DFT results

clean copper (100) surface, ordered monolayer of the sulfonic acid C18H38O3S (R-SO3H → RSO3* + ½ H2, R = octadecyl), grafting density 4.51 molecules/nm², 2 per simulation cell
functional: BEEF-vdW on rev-vdW-DF2 geometries
remark: this kind of calculation missed its lab check; such changes were mostly too negative
WF shift vs. uncoated substrate: -0.98 eV

bare monoclinic WO3(001) substrate, ordered monolayer of the alcohol C18H38O (R-OH → RO* + H*, R = octadecyl, H* on a surface anion), grafting density 1.84 molecules/nm², 1 per simulation cell
functional: rev-vdW-DF2
remark: this kind of calculation missed its lab check; such changes were mostly too negative; protons moved, so the layer isn't quite the equation's product
coating-induced vacuum level shift without band bending: -1.19 eV

α-quartz SiO2(0001) with 9.7 geminal silanols per nm², ordered monolayer of the aminosilane C16H37NSi (O-H* + R-SiMe2(NMe2) → O-SiMe2R* + HNMe2, R = dodecyl), 1.95 molecules per nm², 2 per cell
functional: r2SCAN+rVV10 on rev-vdW-DF2 geometries
remark: this kind of calculation missed its lab check; such changes were mostly too negative
coating-induced vacuum level shift without band bending: -0.88 eV

clean ruthenium (0001) surface, ordered monolayer of the thiol C7H8S (R-SH → RS* + ½ H2, R = benzyl), grafting density 4.54 molecules/nm², 2 per simulation cell
functional: BEEF-vdW on rev-vdW-DF2 geometries
remark: this kind of calculation missed its lab check; such changes were mostly too negative
WF shift vs. uncoated substrate: -1.61 eV